Calculated properties

Calculations on AlH3(N(CH3)3) adsorbed on Al/Rh-terminated RhAl(110) precovered with 5.9 Cl per nm² (supercell area of 1.01 nm²) with rev-vdW-DF2 (remark: the layer rearranges into a higher form than its reference, and a lower one may exist) yield a minimum adsorbate–surface Al–Rh distance of 2.48 Å, a shortest adsorbate-surface Al-Al bond length of 2.59 Å, a minimum adsorbate–surface H–Al distance of 1.83 Å, a minimum adsorbate–surface H–Rh distance of 1.67 Å, an internal Al-N bond length of the adsorbate of 2.00 Å and an internal C-N bond length of the adsorbate of 1.50 Å.